First-principles data

Compound & Symmetry & Functional & Result \\
\hline
hexagonal EuAg2Zn3 intermetallic & P6/mmm, hexagonal & r²SCAN & Eu local moment 6.82 μB \\
orthorhombic Ni4SnAs3 (nickel tin arsenide) & Imm2, orthorhombic & r²SCAN & Bader volume averaged over Ni sites 11.6 Å3; Bader volume averaged over Sn sites 18.3 Å3; Bader volume averaged over As sites 17.7 Å3 \\
monoclinic BiCrSe3 (bismuth chromium selenide) & P21/m, monoclinic & r2SCAN+rVV10 shifted to the HSE06 gap & refractive index (589 nm, 14° from c) 3.53; refractive index at 589 nm for light polarized at 13° to a 4.11; RI at 589 nm (along b) 4.42 \\
monoclinic Ba2Sr(BO3)2 & C2/m, monoclinic & r²SCAN & energy offset between the first and second valence bands 0.01 eV \\
tetragonal CaNpRh5P2 (calcium neptunium rhodium phosphide) & P4/mmm, tetragonal & r²SCAN & Fermi-level density of states 0.41 per eV per atom \\
Sc4AuGa12 & Im-3m & r²SCAN & bulk modulus B0 90 GPa \\
tetragonal TaAu8 intermetallic & I4/mmm, tetragonal & r²SCAN & unscreened plasma energy of the conduction electrons 5.44 eV; lowest principal unscreened plasma frequency 4.80 eV; plasmonic figure of merit −ε′/ε″ at 633 nm 0.76; solar absorptance αs (opaque) 32 %; light transmittance τv of a 10 nm layer 31 %; width of the photon-energy range with hyperbolic dispersion 0.00 eV \\
monoclinic CsRbSiSe3 & C2/m, monoclinic & r2SCAN+rVV10 & average volume per atom 34.5 Å3/atom \\
monoclinic TlZnSnCl5 (thallium zinc tin chloride) & C2/c, monoclinic & r2SCAN+rVV10 & Tl 6s electron count per atom (filled states) 2.0; occupied Tl 6s band centre relative to the VBM -3.69 eV; Tl 6p electron count per atom (filled states) 0.7; Zn 3d electron count per atom (filled states) 10; occupied Zn 3d band centre relative to the VBM -6.30 eV; Sn 5s electron count per atom (filled states) 2.0 \\
triclinic BaNiPuS4 (barium nickel plutonium sulfide) & P-1, triclinic & r2SCAN shifted to the HSE06 gap & computed absorption edge offset above Eg 0.03 eV; lowest photon energy with direct absorption coefficient α_dir ≥ 10 μm⁻¹ 0.93 eV; optical absorption coefficient for vertical transitions at a wavelength of 589 nm 25 per μm; maximum theoretical PV efficiency for a 0.5-micrometer-thick absorber (direct absorption only) 24.4 % \\
Ba2CuAg3Sb4 & P-4m2 & r2SCAN+rVV10 & reflectivity at 450 nm 48 %; reflectivity at 550 nm 41 %; reflectivity at 633 nm 37 %; reflectivity at 650 nm 35 % \\
hexagonal CaYGa intermetallic & P63/mmc, hexagonal & r²SCAN & lightness (L*) 79; redness (a*) 0.00; yellowness (b*) 12; chroma in the CIE L*a*b* colour space 12 \\